{"formula": "Pt (111), bare", "case": "reaction Ru(tmm)(CO)3 → C7H5O3Ru* + H* (by C-H scission; Ru(tmm)(CO)3 = tricarbonyl(trimethylenemethane)ruthenium) at a full inhibitor layer of 3-hexyne (bound by hexyne → C6H9* + ½ H2; 3.0 per nm²), 1.67 nm² supercell", "xc": "optB88-vdW//r2SCAN+rVV10", "remark": "not checked against measurements", "ΔE, separated reactants → adsorbed products [eV]": 1.66}